1. CuFeSb<sub>4</sub> (space group P2/m): r2SCAN elastic constant C<sub>46</sub> 1.1 GPa
2. GaMg<sub>3</sub>Sc<sub>4</sub> (space group P4/mmm): r2SCAN magnetization M 0.10 Bohr magnetons per atom
3. La<sub>4</sub>Sb<sub>5</sub>Sc (space group I4/mmm): HSE06 calculated fundamental gap including spin–orbit effects 0.00 eV
4. C<sub>7</sub>H<sub>9</sub>AuCl<sub>2</sub>N (space group C2/m): r2SCAN+rVV10 electron density-of-states effective mass 8.0 m0, effective density of states for electrons at T = 300 K 5.7e+20 cm^-3, energy separation between the two lowest conduction bands 1.83 eV, m<sub>h</sub>* 1.7 m0, hole density-of-states effective mass 3.1 m0, valence-band effective DOS at 300 K 1.4e+20 cm^-3
5. IrNiSc<sub>2</sub> (space group P4/mmm): r2SCAN electric field gradient V<sub>zz</sub> at Sc -2.36 ×10²¹ V/m², electric field gradient asymmetry η at the scandium nucleus 0.85, size of the Sc NMR quadrupolar coupling C<sub>Q</sub> 12.6 MHz, highest NQR transition frequency for Sc 2.48 MHz, electric field gradient V<sub>zz</sub> at Ni 0.30 ×10²¹ V/m², electric field gradient asymmetry η at the nickel nucleus 0.00
6. Au<sub>2</sub>Br<sub>6</sub>Pu (space group C2/c): r2SCAN+rVV10 DOS(E<sub>F</sub>) 0.54 per eV per atom
7. BaMgPtGa2 (space group Imm2): r2SCAN DOS(E<sub>F</sub>) (with SOC) 0.42 per eV per atom
8. Y3Ga3Si2 (space group Cmcm): r2SCAN Re ε<sub>r</sub> at 633 nm wavelength 3.8, imaginary part of the dielectric constant at a wavelength of 633 nm 20
9. MgRhSm<sub>4</sub> (space group F-43m): r2SCAN electric field gradient V<sub>zz</sub> at Mg 0.05 ×10²¹ V/m², electric field gradient asymmetry η at the magnesium nucleus 0.00, size of the Mg NMR quadrupolar coupling C<sub>Q</sub> 0.254 MHz, highest NQR transition frequency for Mg 0.076 MHz, electric field gradient V<sub>zz</sub> at Rh 11.0 ×10²¹ V/m², electric field gradient asymmetry η at the rhodium nucleus 0.00
10. SrCu2Al (space group R3m): r2SCAN size of the Al NMR quadrupolar coupling C<sub>Q</sub> 8.71 MHz, highest NQR transition frequency for Al 2.61 MHz
11. AgCuHgS<sub>4</sub>Sn (space group I-4): r2SCAN incompressibility 64 GPa
12. Ba<sub>2</sub>Bi<sub>2</sub>O<sub>2</sub>S<sub>3</sub> (space group C2/m): r2SCAN+rVV10 shifted to the HSE06 gap static index of refraction (electronic only) 2.68, ε<sub>∞</sub> 7.19, index of refraction at 589 nm 3.00, long-wavelength birefringence 0.657, Δn at 589 nm 0.967, photon energy hν at the 1 per micron onset of direct absorption 2.37 eV
13. Tl2OsO2F4 (space group C2/m): HSE06 calculated E<sub>gap</sub> 2.72 eV
14. Cr<sub>2</sub>K<sub>5</sub>S<sub>6</sub> (space group Cc): r2SCAN+rVV10 average volume of potassium atoms by Bader partitioning 22.5 Å^3, average volume of chromium atoms by Bader partitioning 11.3 Å^3, average volume of sulfur atoms by Bader partitioning 38.2 Å^3
15. CdF<sub>6</sub>GaTl (space group Imma): r2SCAN hole effective mass along a 2.3 m0, m*<sub>h</sub>,b 7.9 m0, hole effective mass along [001] 31 m0
16. Br<sub>6</sub>NaRb<sub>2</sub>U (space group P2<sub>1</sub>/c): r2SCAN+U electric field gradient V<sub>zz</sub> at Rb -1.24 ×10²¹ V/m², electric field gradient asymmetry η at the rubidium nucleus 0.21, size of the Rb NMR quadrupolar coupling C<sub>Q</sub> 4.01 MHz, highest NQR transition frequency for Rb 2.02 MHz, electric field gradient V<sub>zz</sub> at Na -0.135 ×10²¹ V/m², electric field gradient asymmetry η at the sodium nucleus 0.87
17. Al<sub>2</sub>MgPd (space group Pnma): r2SCAN DOS(E<sub>F</sub>) 0.19 per eV per atom
18. Ga<sub>3</sub>MgSr<sub>2</sub> (space group Fmmm): r2SCAN bare intraband plasma frequency ħω_p 2.80 eV, lowest of the three principal unscreened plasma energies 2.47 eV, lowest plasmon energy 11.51 eV, −ε′/ε″ (633 nm) 0.28, opaque-surface solar absorptance α<sub>sol</sub> 41 %, visible transmittance T<sub>vis</sub> at a film thickness of 10 nm 32 %
19. HfMnRh<sub>6</sub> (space group P4/mmm): r2SCAN magnetization M 0.00 Bohr magnetons per atom
20. ZrFe2GeC (space group Cmcm): r2SCAN ħω_p 1.99 eV, rms Fermi velocity ⟨v_F²⟩^(1/2) 2.68 ×10⁵ m/s, ρ<sub>0λ</sub> product 35.0 ×10⁻¹⁶ Ω m², lowest free-carrier plasma energy 1.87 eV, largest principal plasma frequency 2.11 eV, resistivity scaling figure of merit ρλ for the best axis 30.3 ×10⁻¹⁶ Ω m²
21. Cr<sub>2</sub>NpRb<sub>3</sub>Se<sub>6</sub> (space group C2/m): r2SCAN+rVV10 shifted to the HSE06 gap calculated absorption onset energy minus bandgap 0.10 eV, photon energy hν at the 10 per micron onset of direct absorption 1.48 eV, α at 589 nm (direct transitions only) 19 per μm, maximum theoretical PV efficiency for a 0.5-micrometer-thick absorber (direct absorption only) 30.0 %
22. Mo<sub>2</sub>RhTa<sub>6</sub> (space group C2/m): r2SCAN elastic constant C<sub>44</sub> 119 GPa, elastic constant C<sub>55</sub> 107 GPa, elastic constant C<sub>66</sub> 116 GPa, elastic constant C<sub>15</sub> 3.8 GPa, elastic constant C<sub>25</sub> 7.6 GPa, elastic constant C<sub>35</sub> 4.6 GPa
23. Cu<sub>2</sub>MgZn (space group Fm-3m): r2SCAN L* value 79, CIELAB red-green coordinate a* 29, b* 2, CIE 1976 a,b chroma 29
24. EuCm(PO<sub>4</sub>)<sub>2</sub> (space group I-4m2): HSE06 calculated E<sub>gap</sub> 2.65 eV
25. Ca<sub>8</sub>Cu<sub>2</sub>In (space group C2/m): r2SCAN hyperbolic bandwidth 0.00 eV, mean imaginary part of the interband dielectric function from 800 to 2500 nm 40
26. K<sub>2</sub>O<sub>8</sub>P<sub>2</sub>Pt (space group P-3): r2SCAN energy separation between the two highest valence bands 0.22 eV
27. C22H28N6O8Zn (space group P-1): r2SCAN+rVV10 electron density-of-states effective mass 6.2 m0, effective density of states for electrons at T = 300 K 3.9e+20 cm^-3, energy separation between the two lowest conduction bands 0.92 eV, m<sub>h</sub>* 7.8 m0, hole density-of-states effective mass 7.2 m0, valence-band effective DOS at 300 K 4.8e+20 cm^-3
28. NiPtRh<sub>2</sub> (space group I-4m2): r2SCAN saturation magnetisation μ_0M_s 0.36 T, Fermi-level spin polarization -7 %
29. Rb2CuBr3 (space group Pnma): r2SCAN+rVV10 rate of change of the band gap with pressure 148 meV/GPa, calculated slope of E<sub>g</sub> versus the natural logarithm of volume -2.95 eV, calculated direct band gap deformation potential ∂E<sub>g</sub>,dir/∂ln V -2.95 eV, bulk modulus of elasticity 19.9 GPa
30. CsI<sub>14</sub>MnZr<sub>6</sub> (space group Cmce): r2SCAN+rVV10 energy above the hull (EAH) 0.0 meV/atom, atomisation energy per atom 3.89 eV/atom, D<sub>calc</sub> 5.44 g/cm3, ΔE<sub>f</sub> with SOC -1.123 eV/atom
31. TaRhS4 (space group Pmn21): r2SCAN+rVV10 m<sub>e</sub>*[100] 0.45 m0, conduction-band effective mass along c 6.6 m0, effective mass of electrons along the crystallographic b axis 10 m0
32. CuC<sub>3</sub>N<sub>2</sub>H<sub>4</sub>Cl<sub>3</sub> (space group P-1): r2SCAN+rVV10 first-neighbor distance r(N–H) 1.03 angstrom, first-neighbor distance r(C–H) 1.08 angstrom, nearest-neighbour C–C distance 1.40 angstrom, first-neighbor distance r(H–Cl) 2.08 angstrom, first-neighbor distance r(Cu–Cl) 2.25 angstrom